First-principles data

## Ti5CuAl4 in P4/mmm
HSE06 results
calculated bandgap: 0.00 eV

## Sn2FeBa3O9 in P-3m1, No. 164, at 2.5 GPa
sX-LDA results
calculated bandgap: 0.00 eV